Simulation summary

K2RhF6, (10-10) film, about 10 Å thick / GGA-PBEsol / density of states within about 0.2 eV of the Fermi level: 0.816 states/eV per atom / spin polarisation near the Fermi level: -98.00 % / largest spin moment on one atom: 0.524 μB
ordered Cs₀.₆K₀.₄Cl (space group P4/mmm, no. 123), (110) face, 11.5 Å thick layer / GGA-PBE / ionization potential: 5.36 eV
InAl₂As₃ (space group I4̄m2, no. 119), (100) face, 4.1 Å thick layer / PBE0@PBE / calculated band gap: 2.97 eV
B2 LiHg, Ag_Hg defect, 1/16 substitution / GGA-PBEsol (remark: doubtful) / substitution energy: 0.40 eV
MgY2GeSb (space group Pmc21) / PET-MAD-S 1.6 (machine-learned potential) / volume: 24.5 Å³ per atom
spinel ZnMn₂O₄ / GGA-PBEsol (remark: not the ground state) / largest spin moment on one atom: 3.177 μB
Al4As3Sb (space group Pmm2), neutral As-on-Sb antisite, 32-atom cell / r²SCAN / calculated widest gap near the Fermi level: 1.334 eV / calculated gap between filled and empty levels: 1.334 eV
NaSc3HgSbAs3 (space group R3m) / GGA-PBE / volume: 29.0 Å³ per atom
ordered ScIn₀.₅Ga₀.₅O₃ (space group R3, no. 146) / GGA-PBE / energy of formation: -2.57 eV per atom
Sc₂AlN₃ (space group I4/mmm, no. 139), (001) face, 13.1 Å thick layer / GGA-PBE / mean distance to the nearest neighbour: 2.074 Å / distance between the film's outermost nuclei: 10.68 Å / shortest distance between two atoms: 2.039 Å
FeTeSe (space group Pmn2₁, no. 31), Mn_Fe defect, Mn doping level: 12.5% / GGA-PBE / net spin moment of the cell: 1 μB / largest spin moment on one atom: 1.407 μB
ordered HgTe₀.₂₅Se₀.₇₅ (space group P4̄3m, no. 215) / r2SCANh (remark: doubtful: it includes the strain energy of another functional's geometry) / energy of mixing from HgSe and HgTe in the F-43m structure: 7.933 meV/atom